r2SCAN meta-GGA predicts that Al_In with added H near the a-HfO2/a-In3GaZn2O8 interface (1.5 angstroms inside the In3GaZn2O8 (amorphous) from interface 1) (remark: one site in one model; the passivant doesn't stay bonded at the defect; its depth differs with its charge; not checked against measurements) has a binding energy (positive if bound) relative to interstitial H 6.3 Å into the amorphous In3GaZn2O8, Fermi level at the VBM of amorphous In3GaZn2O8 of 0.43 eV, an Eb (positive if bound) vs. interstitial H 6.3 Å into amorphous In3GaZn2O8, EF at mid-gap of amorphous In3GaZn2O8 of 0.43 eV and an E_bind (> 0 if bound) relative to interstitial H 6.3 Å into amorphous In3GaZn2O8, EF at CBM (a-In3GaZn2O8) of 0.43 eV.